First-principles data

Task: estimate the DFT-r2SCAN result for Ho$_{6}$WO$_{12}$ in R$\bar{3}$, no. 148 (remark: 4f levels left out).
Answer: calculated electronic band gap 3.4 eV

Q: What does DFT-HSE06 give for YInSnBr$_{6}$ in P312, no. 149?
A: The calculated electronic band gap is 3.4 eV.